Calculated properties

B3PW91 run on Ba2Sr2Zn3F14 (barium strontium zinc fluoride) (space group No. 143) finished: calculated E_g = 7.52 eV
HSE run on oP10-CrB4 (0 0 1) surface, film thickness 5.7 Å finished: work function φ = 4.45 eV
r²SCAN+D3(BJ) run on BaSr3O8 (barium strontium oxide) (space group No. 71) finished: formation energy per atom = -2.13 eV/atom
PET-OMat-S (machine-learned potential) run on Hf4AuS8 (hafnium gold sulfide) (space group No. 216) finished: lowest zone-center optical phonon frequency (negative if imaginary) = 56.18 cm-1
PET-OMat-S (machine-learned potential) run on Mn2CoGe (space group P4/mmm), neutral Co vacancy, 32-atom cell, from the pure elements finished: E_f = 1.34 eV
r²SCAN run on Yb2Ni4As3P (space group No. 38) finished: Debye temperature from elastic wave velocities = 322.9 K
PET-OMat-S (machine-learned potential) run on ScCu2Si2 (scandium copper silicide) (space group No. 139), neutral missing Si atom, supercell size: 25 atoms, reference: pure elements finished: E_f = 1.66 eV
rVV10 run on Te2As2Se (space group No. 166), isolated sheet, thickness of 2 layers finished: IP = 5.04 eV
r²SCAN run on MnAu4Ag (space group P4/mmm), (101) surface, 6.3 Å film (remark: not the ground state) finished: work function φ = 4.79 eV
rVV10 run on BaHAt (space group P4/nmm), neutral Ba interstitial, 24-atom cell, from the pure elements (remark: doubtful: it includes the strain energy of another functional's geometry) finished: E_f = 4.26 eV
r²SCAN run on Sc2S3 (scandium sulfide) (space group No. 70), La incorporated on the Sc sublattice (site 2 of 2), 1 of 16 replaced finished: a-axis lattice constant = 7.544 Å, lattice parameter b = 10.55 Å, unit-cell parameter c = 22.18 Å, mean distance between the dopant and its 6 nearest neighbours = 2.789 Å, volumetric strain based on volume per atom = 3.348 %
HSE run on TiCoSi4 (titanium cobalt silicide) (space group No. 166) finished: N(E) within ~0.2 eV of E_F = 0.228 states/eV per atom
HSE run on Co4Ni5 intermetallic (space group No. 139), (1 0 0) facet, film thickness 3.7 Å finished: N(E) within ~0.2 eV of E_F = 0.168 states/eV per atom, near-E_F spin polarization = 46.93 %, largest single-site spin moment (m_max) = 2.166 μB
LDA run on CaZnAsCl (space group No. 166) (remark: without LO-TO splitting) finished: ω_max(Γ) = 279 cm-1
GGA-PBEsol run on Nb4ZnAlC2 (niobium zinc aluminum carbide) (space group No. 187), P incorporated on the C sublattice, 1 of 8 replaced finished: N(E) within ~0.4 eV of E_F = 0.476 states/eV per atom
HSE run on YRhAu2 intermetallic (space group No. 123) finished: N(E) within ~0.4 eV of E_F = 0.147 states/eV per atom
GGA-PBEsol run on Ti2Rh6B (titanium rhodium boride) (space group No. 225), (1 1 1) facet, film thickness 9.0 Å finished: work function φ = 5.27 eV
LDA run on BaAg3Sb2 (barium silver antimonide) (space group No. 12), (1 1 0) facet, film thickness 13.2 Å (remark: doubtful: it includes the strain energy of another functional's geometry) finished: surface energy γ = 0.82 J m⁻²
HSE run on Ta4AuC3 (tantalum gold carbide) (space group No. 194), B incorporated on the C sublattice (site 2 of 2), dopant: B, 16.7% finished: N(E) within ~0.4 eV of E_F = 0.325 states/eV per atom
PBEsol+SOC run on Au3Sb2, (0001) film, about 8 Å thick, with Ni for the outermost Au finished: work function φ = 4.42 eV
r²SCAN run on Ga4Al3P7 (gallium aluminum phosphide) (space group No. 44), Pb incorporated on the Ga sublattice (site 2 of 2), 1 of 8 replaced finished: energy of substitution = 2.36 eV
vdW-DF2 run on In3Al2P5 (indium aluminum phosphide) (space group No. 12), Si incorporated on the Al sublattice, 1 of 6 replaced (remark: doubtful: it includes the strain energy of another functional's geometry) finished: energy of substitution = 0.03 eV
r²SCAN run on Zr4O (zirconium oxide) (space group No. 148), neutral native Zr interstitial, simulation box of 30 atoms finished: N(E) within ~0.4 eV of E_F = 0.659 states/eV per atom
HSE run on SrCu2O2 (strontium copper oxide) (space group No. 141), B incorporated on the Cu sublattice, 1 of 12 replaced finished: energy of substitution = -0.33 eV
r²SCAN run on SrAu2SiSe4 (0 1 0) surface (space group No. 23), film thickness 11.6 Å finished: electron affinity = 3.73 eV
MACE-MPA-0 (machine-learned potential) run on HfZrCuSi4 (space group Cmcm) finished: formation energy per atom = -0.57 eV/atom
HISS run on Rb3As2 (rubidium arsenide) (space group No. 15), (1 1 0) facet, film thickness 18.9 Å finished: work function φ = 1.91 eV
MS-PBEl run on Ba2O (barium oxide) (space group No. 129), (1 0 0) facet, film thickness 12.6 Å (remark: doubtful: it includes the strain energy of another functional's geometry) finished: surface energy γ = 0.23 J m⁻²
r²SCAN+rVV10 run on Cs2PbCl2At2 (space group No. 139), neutral missing Cl atom, supercell size: 35 atoms, reference: pure elements (remark: doubtful: it includes the strain energy of another functional's geometry) finished: E_f = 3.73 eV
r²SCAN run on Nb5Mo4 intermetallic (space group No. 139) finished: volume = 16.8 Å³/atom
r²SCAN+D3(BJ) run on Hf4SSe6Te (space group No. 8), isolated sheet, thickness 1 layer finished: formation energy per atom = -1.44 eV/atom
PBEsol+DMFT run on corundum-type Ti2O3, Au incorporated on the Ti sublattice, dopant: Au, 6.25% finished: maximum long-time d-shell magnetic moment in the paramagnetic phase = 0.564 μB, largest unscreened (instantaneous) d-shell local moment = 1.411 μB